r2SCAN+D3(BJ) gives BeMg$_3$SeS$_3$ (space group Cm, no. 8) a m$_e$* of 0.31 m_e.
r2SCAN+D3(BJ)-ATM gives YSc2AlN4 (space group R-3m) a m$_e$* of 0.29 m_e.
r²SCAN predicts that ZnThN$_2$ (space group Pmmn, no. 59) has a m$_e$* of 0.26 m_e.
PBEsol predicts that RbKCd$_2$P$_2$ (space group P-3m1, no. 164) has a m$_e$* of 0.04 m_e.
r²SCAN gives InGa2Al2P3Sb2 (space group Cm) a m$_e$* of 0.36 m_e.
r2SCAN+D4 gives Zn2AlIn3O8 (space group R-3m) a m$_e$* of 0.25 m_e.
LDA gives ZrTiPt$_2$Si$_2$ (space group P-4m2, no. 115) a m$_e$* of 0.48 m_e.
PBEsol+D3(BJ) gives CsRbInBr$_5$ (space group Pmmm, no. 47) a m$_e$* of 0.39 m_e.
r2SCAN+D4 predicts that Cs$_2$GaCl$_5$ (space group I4mm, no. 107) has a m$_e$* of 0.69 m_e.
HSE06 predicts that CZGSe (Cu$_2$ZnGeSe$_4$) (space group I-4, no. 82) has a m$_e$* of 0.12 m_e.
HSE06 gives Sr₃AsBr₃ (space group Pm3̄m) a m$_e$* of 0.40 m_e.
PBEsol predicts that rock-salt CsF (space group Fm-3m) has a m$_e$* of 0.40 m_e.
PBEsol predicts that YTaN2O (space group Pmc21) has a m$_e$* of 0.61 m_e.
PBEsol gives MgCd$_2$ZnSTe$_3$ (space group Amm2, no. 38) (remark: doubtful: the gap is so narrow that the bands may be inverted) a m$_e$* of 0.08 m_e.
r²SCAN gives Sn$_3$AsO$_4$F$_3$ (space group R3, no. 146) a m$_e$* of 1.08 m_e.
r²SCAN gives AgAlSeTe (space group I212121) a m$_e$* of 0.16 m_e.
PBEsol gives Ge$_3$N$_2$O$_3$ (space group Cmcm, no. 63) a m$_e$* of 0.21 m_e.
SG4 predicts that Na$_2$Li$_2$SrP$_2$ (space group R-3m, no. 166) has a m$_e$* of 0.38 m_e.
HSE06 gives RbCs$_2$As (space group Fm-3m, no. 225) a m$_e$* of 0.17 m_e.
r²SCAN predicts that Na$_2$TiTeO$_6$ (space group R-3, no. 148) has a m$_e$* of 0.60 m_e.
rVV10 gives Hg$_2$I$_4$BrCl (space group P1, no. 1) a m$_e$* of 0.45 m_e.
LDA gives Mg$_5$O$_2$Te$_3$ (space group I-4m2, no. 119) a m$_e$* of 0.18 m_e.
r²SCAN gives Rb5BrI4 (space group I4/mmm) a m$_e$* of 0.37 m_e.
r²SCAN predicts that AcLuTe$_3$ (space group Cmcm, no. 63) has a m$_e$* of 0.47 m_e.